Q: What does LDA give for Hf2ZrTiS8 (space group P-42m) (remark: doubtful)?
A: The hole eff. mass (directional harmonic avg.) is 0.728 mₑ.

Task: estimate the LDA result for PbF2 (space group Fm-3m) (remark: doubtful).
Answer: hole eff. mass (directional harmonic avg.) 4.758 mₑ

Q: What does GGA-PBE give for PbZnSe2 (space group P3m1)?
A: The hole eff. mass (directional harmonic avg.) is 0.492 mₑ.

Q: What does GGA-PBEsol give for InGaO3 (space group Cm) (+1.5% uniaxial deformation along [010]) (remark: doubtful)?
A: The hole eff. mass (directional harmonic avg.) is 3.464 mₑ.